First-principles data

We ran r2SCAN+rVV10 + harmonic transition-state theory on rescaled rev-vdW-DF2 geometries and vibrations on hydrogen outdiffusion at the ruthenium (10-10) surface (the most weakly bound atom of an adsorbed layer of 10.1 H atoms/nm² (7 per cell), with the others left on the surface, from its most stable site up to 2.15 Å deep to that on the surface, no tunneling) (remark: not checked against measurements) and found that its base-10 logarithm of the rate constant in s⁻¹ at 200 °C is 11.1, its base-10 logarithm of the rate constant in s⁻¹ at 300 °C is 11.4 and its base-10 logarithm of the rate constant in s⁻¹ at 400 °C is 11.7.